We ran PBE+D3(BJ) on an ultrathin sheet of In₂SeS (space group P6₃mc, #186) (2 layers) (remark: doubtful) and found that its CBM depth below vacuum is 4.84 eV.